{"compound": "PtPdCuSn intermetallic", "space_group": "No. 119", "method": "r2SCAN", "remark": "without LO-TO splitting", "highest zone-center phonon frequency [cm-1]": 185}
{"compound": "La2IrAg intermetallic", "space_group": "No. 123", "method": "PBEsol", "remark": "without LO-TO splitting", "highest zone-center phonon frequency [cm-1]": 150}
{"compound": "TiCu3Al2 intermetallic", "space_group": "No. 123", "method": "r2SCAN", "remark": "without LO-TO splitting", "highest zone-center phonon frequency [cm-1]": 305}
{"compound": "Ta2Nb2Pt intermetallic", "space_group": "No. 8", "method": "SevenNet-l3i5 (machine-learned potential)", "remark": "without LO-TO splitting", "highest zone-center phonon frequency [cm-1]": 182}
{"compound": "MgZn3Se2Te2", "space_group": "No. 156", "method": "r²SCAN+D3(BJ)", "remark": "without LO-TO splitting", "highest zone-center phonon frequency [cm-1]": 313}
{"compound": "CaYAu2Ge2 (calcium yttrium gold germanide)", "space_group": "No. 164", "method": "HSEsol", "remark": "without LO-TO splitting", "highest zone-center phonon frequency [cm-1]": 209}
{"compound": "Sr2ZrPbO6", "space_group": "Pm", "method": "PBEsol", "remark": "without LO-TO splitting", "highest zone-center phonon frequency [cm-1]": 732}
{"compound": "Ba2Eu2InGa3Al4", "space_group": "No. 107", "method": "r2SCAN", "remark": "without LO-TO splitting", "highest zone-center phonon frequency [cm-1]": 267}